Computed values

- Co3Al in Immm: MACE-MPA-0 (machine-learned potential) E_f -0.19 eV/atom
- Li2CaSiO4 in P3121, +1.2% uniaxial strain along [0001]: PBEsol effective mass of electrons 0.62 m₀